DFT results

compound & space group & case & method & remark & result \\
\hline
underdense amorphous InGaZnO₄ of density 5.24 g/cm³ & - & O atom (bonded to 2 In, 1 Ga and 1 Zn at 1.90 to 2.35 Å), defect-free, quenched sample 7 & r²SCAN with semicore states & such values missed their lab check; a learned potential made the glass & ¹⁷O quadrupolar coupling constant C_Q 4.90 MHz \\
In-Ga-Zn oxide (amorphous, 4:2:3 metal atomic ratio) & - & In atom (neighbours O at 2.04, 2.08, 2.10, 2.11 and 2.25 Å; nearest metal Zn at 3.11 Å; 5.04 Å from the defect) at an O vacancy (charge +1; the missing O was bonded to 1 In, 1 Ga and 1 Zn; nearest metals Ga at 1.9 Å, Zn at 2.4 Å, In at 2.5 Å, Zn at 2.9 Å and In at 3.5 Å) & r2SCAN & not checked against measurements; a learned potential made the glass; it may ionize in a larger cell; this method's Ga and In couplings were 30 to 70% too small in two measured radicals; the isotropic part lacks core polarization; this form is never the stable one in HSE06 & a_iso(¹¹⁵In) 137 MHz; ¹¹⁵In hyperfine coupling tensor principal component (smallest in magnitude) 134 MHz; principal value of A(¹¹⁵In) with the second-largest magnitude 134 MHz; largest-magnitude eigenvalue of the In-115 hyperfine matrix 142 MHz \\
stack of α-In2Se3 (fourfold side down), α-In2Se3 (fourfold side up) and α-In2Se3 (fourfold side down) (bottom to top) in AbBcA CbAaC BcCaB stacking & - & sites lettered from the bottom, anions in capitals & rev-vdW-DF2 with spin-orbit coupling & not checked against measurements & layer 2 contribution to the CBM (layers counted from the bottom) 42 %; layer 3 contribution to the CBM (layers counted from the bottom) 36 % \\
gaseous CF3COOH⁺ & - & doublet, cation of: trifluoroacetic acid & ωB97X-D3(BJ) & - & shortest C–F bond length 1.282 Å; largest bond distance r(C–F) 1.291 Å; distance between the C atoms 1.845 Å; shortest C–O bond length 1.177 Å; largest bond distance r(C–O) 1.274 Å; bond length between O and H 0.981 Å \\
gas-phase EI fragmentation BBr₂I + e⁻ → [BBr₂]⁺ + I + 2e⁻ & - & - & ωB97M-V//ωB97X-D3(BJ) & not checked against measurements & 0 K thermochemical limit for the reaction 10.40 eV \\
bare TiN(100) & - & (1-ethyl-1,4-cyclohexadiene)(ethylbenzene)ruthenium adsorbed on a full inhibitor layer of ethanol (bound by EtOH → C2H5O* + ½ H2; 6.7 per nm²), less one molecule per cell,, 1.78 nm² cell & r²SCAN+rVV10 & its electronic state is in doubt & minimum molecule–inhibitor H–H distance 2.11 Å; precursor Ru height relative to the top of the undisturbed layer (highest heavy atom) 2.5 Å; Bader net charge of the adsorbate 0.02 e \\
HfSiO4 & I41/amd & vacancy of Hf next to interstitial H, charge -3 & r2SCAN & such values missed their lab check, which had only other elements & initial-state shift in Hf 4f core-electron binding energy (ΔCEBE) from its perfect-crystal value, for a single atom 3.2 Å from the defect center -0.90 eV \\
gas-phase dissociative ionization e⁻ + SiH3(Me-amd) → SiH3 + Me-amd⁺ (rearranged) + 2 e⁻ & - & Me-amd: N,N'-dimethylacetamidinato & B2GP-PLYP-D3(BJ)//ωB97X-D3(BJ) & not checked against measurements & 0 K thermochemical limit for the reaction 12.08 eV \\
wurtzite GaN & P63mc & K on Ga's site, net spin 2 μB at charge 0 and 1 μB at charge -1 & DD-r²SCAN & the spin is unsure; such values missed their lab check & emission FWHM at 0 K for electron capture in charge state 0 0.39 eV; full width at half maximum of the emission band at 0 K for hole capture at charge -1 0.38 eV \\
wurtzite zinc oxide & P6₃mc, #186 & Al at the Zn position paired with a Zn monovacancy (Al_Zn–V_Zn), in its lowest form at each charge & HSE06 & not checked against measurements & relaxation volume ΔV_rel of the +1 charge state, Fermi energy at the valence band edge 2.0 Å3; relaxation volume at charge +1, Fermi level at the bottom of the conduction band 4.6 Å3; ∂E^f/∂ε_biax, (001) plane, tensile ε > 0, q = +1, EF = VBM -3 meV/%; minimum ∂E_form/∂ε over orientations, uniaxial tension along [100] with lateral relaxation, charge state +1, Fermi level at Ev -8 meV/%; upper limit over orientations of the formation energy vs. tensile strain slope, uniaxial stress along [100], charge +1, Fermi energy at the valence band edge 3 meV/% \\
O vacancy with added N near the interface of orthorhombic Hf0.5Zr0.5O2(100) on amorphous SiO2 & - & 0.3 Å into the orthorhombic Hf0.5Zr0.5O2 from interface 1 & HSE06 & one site in one model; the passivant doesn't stay bonded at the defect; includes a wider rearrangement of the stack; not checked against measurements & binding energy (positive if bound) relative to a free N atom (Fermi level at the VBM of orthorhombic Hf0.5Zr0.5O2) 5.61 eV \\
Bi substituted at the Ta position in non-crystalline TaN & - & mean over sites & r2SCAN & not checked against measurements; a learned potential made the glass; some hops differ from the host atom's; only 2 sites gave a value; sites were chosen for an easy hop of the host's atom & dopant–vacancy pair binding energy, adjacent Ta vacancy, positive if attractive 2.39 eV \\